VGe2Sb (P3m1), at 6 GPa; r2SCAN+D3(BJ); N(E) within ~0.4 eV of EF 0.594 states/eV per atom
InN (P6₃/mmc); RPBE (remark: doubtful: it includes the strain energy of another functional's geometry); ΔE relative to the WZ phase 397.3 meV atom⁻¹
ordered Ge₀.₂₅Sn₀.₇₅O₂ (P2/m); PBEsol+U; volume 11.6 Å³ per atom
InYSr₂Te₅ (Cmc2₁); PBE; direction-averaged hole mass mh (harmonic mean) 0.366 m0; arithmetic mean of the Voigt and Reuss shear moduli 15.78 GPa; Young's modulus (Voigt–Reuss–Hill average) 40.19 GPa; Hill-averaged Poisson ratio 0.274; longitudinal sound velocity vl (polycrystalline) 3.069 km s⁻¹
AuInSn3 (Cc); PBE; shortest Au nearest-neighbour distance 2.893 Å; distance from Au to its farthest first-shell neighbor 2.956 Å
Mg4Cd3O7 (R-3m), on the lattice of Mg4Zn3O7; PBE; direction-averaged hole mass mh (harmonic mean) 1.116 m0
t-Se; AM05; elastic stiffness constant C33 82.89 GPa; elastic stiffness constant C44 28.78 GPa; Hill-averaged Poisson ratio 0.198; longitudinal sound velocity vl (polycrystalline) 2.816 km s⁻¹; transverse sound velocity vt of the polycrystalline aggregate 1.727 km s⁻¹; Debye temperature from elastic wave velocities 190.7 K; vs expt.: C33 74.1 GPa (hexagonal, single crystal, 300 K), C44 14.9 GPa (hexagonal, single crystal, 300 K), Poisson's ratio 0.27 (from measured elastic constants, ultrasonic), longitudinal speed of sound 3350 m/s (293 K), Debye temperature 152.5 K (trigonal, single crystal, calorimetric); Se (amorphous): transverse speed of sound 0.96 km/s (290 K)
VSiC2 (P3m1); PBEsol; E_form -0.01 eV/atom